First-principles data

Q: What does harmonic transition-state theory on optB88-vdW//rev-vdW-DF2 give for the reaction MoO2(acac)2* → MoO2(acac)* + acac* on Mo(321) precovered with 9.0 NH per nm² (1.67 nm² cell, acac: acetylacetonate) (remark: the same calculation in rev-vdW-DF2 missed its lab check on clean surfaces' barriers; the layer rearranges into a higher form than its reference, and a lower one may exist; the barrier may be far too high, as the path may not begin at the reactant's lowest pose; the surface itself rearranges; the search may have missed a lower arrangement of the layer; only an estimate, as no saddle converged; may be too fast, as any rise to the separated fragments isn't counted)?
A: The log10 of the forward rate constant in s⁻¹ at 200 °C is 1.4, the log10 of the forward rate constant in s⁻¹ at 300 °C is 3.5 and the log10 of the forward rate constant in s⁻¹ at 400 °C is 5.0.

Q: What does harmonic transition-state theory on optB88-vdW//rev-vdW-DF2 give for splitting of surface-bound Ir(CH3C(O)CHC(CH2)O)(CO)2 into surface-bound Ir(CO)2 and CH3C(O)CHC(CH2)O on iridium(100) (remark: the same calculation in rev-vdW-DF2 missed its lab check on barriers; no saddle was found on the path)?
A: The log10 of the forward rate constant in s⁻¹ at 200 °C is 8.4, the log10 of the forward rate constant in s⁻¹ at 300 °C is 9.4, the log10 of the forward rate constant in s⁻¹ at 400 °C is 10.1 and the 300 °C reverse rate constant per site at unit coverages, log10(k/s⁻¹) is 7.8.